DFT results

[ωB97M-V/SMD//B3LYP-D4] aqueous cleavage of the Si-H bond of SiH(CH3)2-H (a cluster model of hydrogen-rich SiC or SiCO) by F⁻, 3 extra explicit H2O, [etchant] = 1 M, associative pathway (remark: this method missed its lab check): gas-phase electronic contribution to the activation free energy at 25 °C = 35.5 kJ/mol, continuum solvation contribution to the Gibbs energy of activation at 25 °C = 22.9 kJ/mol, zero-point correction to the Gibbs free energy barrier at 25 °C = -9.4 kJ/mol, thermal enthalpy part of the Gibbs energy barrier at 25 °C = -1.5 kJ/mol, contribution of the entropy of activation to ΔG‡ at 25 °C (−TΔS‡) = 53.4 kJ/mol
[B3LYP-D4/C-PCM with no outer waters] [TeO2(C2H3O2)(OH)3]²⁻ in aqueous solution, octahedral, singlet, ligand bound by 1 carboxyl O; ligand, in any protonation state: acetate: O-H bond distance (most positive H) = 0.973 Å, E_ZPE = 251.0 kJ/mol, coordination number of Te = 6